Calculated properties

With DD-PBE0 on HSE06 geometries, we obtain for the Ga–vacancy complex (Ga_Si–v_C) in 4H-SiC [#186] (4H polytype, charge 0, spin 1/2, on the hexagonal site of Si and the quasi-cubic site of C, about Cs symmetry, nucleus: C with 4 Si at 1.88 to 1.91 Å, 1.89 Å from the atom with the most spin) an isotropic ¹³C hyperfine coupling a of 24.4 MHz, an axial ¹³C hyperfine coupling b (A∥ = a + 2b) of 2.25 MHz and a net spin on the atom (in its Voronoi cell) of 0.027 electrons.